Calculated properties

1. reaction Mo((CH3)3CN)2(N(CH3)2)2(g) + 8 H2O(g) → Mo(s) + 2 CH3C(CH2)CH3(g) + 4 CO2(g) + 15 H2(g) + 2 N2(g): optB88-vdW//rev-vdW-DF2 (remark: this method missed its lab check, putting depositions too far uphill) ΔE_elec of reaction 6.99 eV, free energy change of the reaction at 200 °C, 1 bar of each gas -4.23 eV, free energy change of the reaction at 300 °C, 1 bar of each gas -5.94 eV, free energy change of the reaction at 400 °C, 1 bar of each gas -7.68 eV
2. reaction Rh(MeCp)(chd)(g) + 33/2 H2(g) → Rh(s) + 12 CH4(g), chd: 1,3-cyclohexadiene: rev-vdW-DF2 (remark: this method missed its lab check, putting depositions too far uphill) ΔE_elec of reaction -13.08 eV, free energy change of the reaction at 200 °C, 1 bar of each gas -8.25 eV, free energy change of the reaction at 300 °C, 1 bar of each gas -7.75 eV, free energy change of the reaction at 400 °C, 1 bar of each gas -7.19 eV
3. reaction Ir(CH2CHCHCH2)Cp(g) + 18 HCOOH(g) → Ir(s) + 27 CO(g) + 29/2 H2(g) + 9 H2O(g): optB88-vdW//rev-vdW-DF2 (remark: this method missed its lab check, putting depositions too far uphill) ΔE_elec of reaction 25.35 eV, free energy change of the reaction at 200 °C, 1 bar of each gas -0.41 eV, free energy change of the reaction at 300 °C, 1 bar of each gas -4.86 eV, free energy change of the reaction at 400 °C, 1 bar of each gas -9.32 eV
4. reaction RuCp2(g) + CH3OH(g) → Ru(s) + 2 CpH(g) + HCHO(g): r²SCAN+rVV10//rev-vdW-DF2 (remark: this method missed its lab check, putting depositions too far uphill) ΔE_elec of reaction 1.49 eV, free energy change of the reaction at 200 °C, 1 bar of each gas 0.45 eV, free energy change of the reaction at 300 °C, 1 bar of each gas 0.27 eV, free energy change of the reaction at 400 °C, 1 bar of each gas 0.09 eV
5. reaction Pt(acac)2(g) + 2 SiH3Cl(g) → PtSi(s) + 2 CH3C(O)CHCCH2(g) + SiCl2(g) + 2 H2(g) + 2 H2O(g), acac: acetylacetonate: optB88-vdW//rev-vdW-DF2 (remark: this method missed its lab check, putting depositions too far uphill) ΔE_elec of reaction 2.35 eV, free energy change of the reaction at 200 °C, 1 bar of each gas -0.98 eV, free energy change of the reaction at 300 °C, 1 bar of each gas -1.62 eV, free energy change of the reaction at 400 °C, 1 bar of each gas -2.26 eV